Calculated properties

B2 lithium auride, (110) slab | r2SCAN meta-GGA (remark: on (110), next to Au and Li) | activation barrier Ea for dissociative adsorption of H2(g) calculated with the r2SCAN functional: 0.41 eV | r2SCAN saddle-point energy for H2 dissociation: 0.41 eV